{"formula": "yttrium scandium gallium nitride Y3Sc2Ga2N7", "sg": "R-3m, #166", "case": "fixed Y3Sc2Al2N7 cell", "xc": "EV93", "theoretical band gap [eV]": 0.7}
{"formula": "Pb2GeTe2F2", "sg": "P-4m2, #115", "xc": "BLYP", "theoretical band gap [eV]": 0.3}